Q: What does r2SCAN give for a freestanding (11-20) thin film (t = 1.76 nm) of tantalum(III) nitride (TaN) (space group P-6m2) (12 monolayers) (remark: this method missed its lab check on elements' work functions; magnetic here, unlike the bulk, perhaps spuriously)?
A: The work function is 4.27 eV.

Task: estimate the r2SCAN+rVV10 result for one Cr atom on free-standing graphene with a single C vacancy, at 6% biaxial tension (where it lands, in a periodic sheet of 71 atoms).
Answer: work function on the side with the atom 4.43 eV